formula & symmetry & theory & direct absorption onset at α = 1 μm⁻¹ [eV] & computed blueshift of the absorption onset from the bandgap [eV] & direct absorption onset at α = 10 μm⁻¹ [eV] & absorption coefficient at 589 nm from direct transitions [per μm] & ideal solar conversion efficiency of a 0.5 micron thick PV cell without phonon-assisted absorption [%] \\
\hline
InICl$_2$ & C2/m, #12 & r2SCAN+rVV10 shifted to the HSE06 gap & 3.72 & 0.35 & 4.15 & 0.00 & 0.5 \\
Ca$_2$ZnO$_2$Br$_2$ & I4/mmm, #139 & r2SCAN+rVV10 shifted to the HSE06 gap & 5.91 & 2.48 & 6.13 & 0.00 & 0.0 \\